{"compound": "hexagonal Co(0001) on top of cubic NiMnSb(111)", "method": "r2SCAN+rVV10", "separation work [J m⁻²]": 3.51, "shortest interatomic distance across the interface [Å]": 2.45, "work function of Co minus that of NiMnSb [eV]": 1.40}
{"compound": "cubic MgAl2O4(110) on a tetragonal BaTiO3(110) substrate", "method": "r2SCAN+rVV10 with HSE06 band edges", "valence band offset (MgAl2O4 relative to BaTiO3) [eV]": -0.533, "conduction band offset (MgAl2O4 relative to BaTiO3) [eV]": 3.45}
{"compound": "Fd-3m MgAl2O4(110) on F-43m GaAs(110)", "method": "r2SCAN+rVV10", "separation work [J m⁻²]": 1.12, "shortest interatomic distance across the interface [Å]": 1.94, "interfacial dipole [eV]": -1.21}
{"compound": "hexagonal WN(10-10) on top of cubic HgF2(111)", "method": "r2SCAN+rVV10", "remark": "this method failed a lab check: work of separation", "separation work [J m⁻²]": 1.29}
{"compound": "GaSe(0001) [P6_3/mmc] covered by hexagonal Ti(0001), fit 2", "method": "r2SCAN+rVV10 with HSE06 band edges", "remark": "this method failed a lab check: a barrier's change between two metals on one substrate", "electron barrier height [eV]": 1.40, "hole barrier height [eV]": 0.390}
{"compound": "Mg3Au/ZrO2 interface", "method": "DFT (r2SCAN)", "remark": "a learned potential made the glass; this method failed a lab check: effective work function on HfO₂", "effective work function [eV]": 3.57}
{"compound": "greenockite (cadmium monosulfide)", "lab value": "bulk modulus 64.3 GPa", "method": "r2SCAN+rVV10", "bulk modulus B_0 [GPa]": 63}
{"compound": "cubic LiBr(110) on a cubic CsBr(110) substrate, fit 2", "method": "r2SCAN+rVV10 with HSE06 band edges", "valence band offset (LiBr relative to CsBr) [eV]": -0.623, "conduction band offset (LiBr relative to CsBr) [eV]": -0.0562}
{"compound": "Fe5Co4B2", "space_group": "I4_1/amd", "method": "DFT (r2SCAN)", "bulk modulus B_0 [GPa]": 210}
{"compound": "P-6m2 NbN(10-10) on F-43m ZnSe(110)", "method": "r2SCAN+rVV10", "shortest interatomic distance across the interface [Å]": 2.09, "interfacial dipole [eV]": -0.193}
{"compound": "orthorhombic SrIn2O4(001) covered by tetragonal IrO2(110)", "method": "r2SCAN+rVV10 with HSE06 band edges", "remark": "this method failed a lab check: a barrier's change between two metals on one substrate", "electron barrier height [eV]": 1.17, "hole barrier height [eV]": 2.32}
{"compound": "W(100) [Im-3m] on top of cubic HfN(100), fit 2", "method": "r2SCAN+rVV10", "separation work [J m⁻²]": 3.23, "shortest interatomic distance across the interface [Å]": 2.47, "work function of W minus that of HfN [eV]": 2.01}
{"compound": "F-43m BN(110) on P63/mmc InSe(0001)", "method": "r2SCAN+rVV10 with HSE06 band edges", "valence band offset (BN relative to InSe) [eV]": -2.08, "conduction band offset (BN relative to InSe) [eV]": 2.59}
{"compound": "zinc orthosilicate", "space_group": "I-42m", "lab value": "Zn2SiO4 (willemite, R-3): formation enthalpy -1636.5 kJ/mol (298 K)", "method": "DFT (r2SCAN)", "heat of formation [eV per atom]": -2.2}
{"compound": "Fm-3m NaCl(100) on C2/c Ba2ZnO3(001)", "method": "r2SCAN+rVV10 with HSE06 band edges", "valence band offset (NaCl relative to Ba2ZnO3) [eV]": -1.63, "conduction band offset (NaCl relative to Ba2ZnO3) [eV]": 0.591}
{"compound": "ordered Mg0.5Zn0.5Te0.125Se0.625S0.25", "space_group": "I-42m", "method": "DFT (r2SCAN)", "heat of formation [eV per atom]": -1.2}
{"compound": "hexagonal Nb2GaC(0001) on top of hexagonal AlN(0001)B, fit 2", "method": "r2SCAN+rVV10", "remark": "this method failed a lab check: work of separation", "separation work [J m⁻²]": 4.13}
{"compound": "4H SiC(11-20) covered by cubic HfB12(100)", "method": "r2SCAN+rVV10 with HSE06 band edges", "remark": "this method failed a lab check: a barrier's change between two metals on one substrate", "electron barrier height [eV]": 1.71, "hole barrier height [eV]": 1.44}
{"compound": "trigonal CaI2(0001) on an orthorhombic RuSb2(110) substrate", "method": "r2SCAN+rVV10 with HSE06 band edges", "valence band offset (CaI2 relative to RuSb2) [eV]": -2.04, "conduction band offset (CaI2 relative to RuSb2) [eV]": 1.72}
{"compound": "orthorhombic Na2S5(110) covered by hexagonal NbSi2(10-10)", "method": "r2SCAN+rVV10 with HSE06 band edges", "remark": "this method failed a lab check: a barrier's change between two metals on one substrate", "electron barrier height [eV]": 1.34, "hole barrier height [eV]": 1.44}
{"compound": "junction between K0.5Ag0.5NbO3 and CaSnO3, pseudomorphic on KTaO3(001)", "method": "a dielectric-dependent hybrid+SOC", "remark": "this method failed a lab check: barrier for electrons", "conduction band offset (CaSnO3 relative to K0.5Ag0.5NbO3) [eV]": 1.05}
{"compound": "palladium(IV) oxide", "space_group": "Pnnm", "lab value": "PdO2 (rutile, P42/mnm): density 7.44 g/cm³ (powder, pycnometric)", "method": "DFT (r2SCAN)", "ρ_calc [g/cc]": 7.33, "cohesive energy (E_coh) [eV per atom]": 3.71}
{"compound": "HfNi4Be2Si2", "space_group": "P4/mmm", "system": "(111) surface, no spin", "method": "DFT (r2SCAN)", "electron work function [eV]": 4.5}
{"compound": "film of Ta on InAs(100)", "method": "r2SCAN with HSE06 band edges", "remark": "this method failed a lab check: a barrier's change between two contacts on one III–V crystal; this method failed a lab check: a barrier's change between two nitrides or other such compounds on Si or Ge", "electron barrier height [eV]": -0.473, "hole barrier height [eV]": 0.723}